Calculated properties

crystal; symmetry; system; method; result; expt.
cubic Co2FeMn; Fm-3m; (210) face; r²SCAN; electron work function 4.13 eV; -
tetragonal CuO; P4/mbm; -; r²SCAN; formation energy -0.71 eV per atom; CuO (C2/c): formation enthalpy = -37.1 kcal/mol (298 K)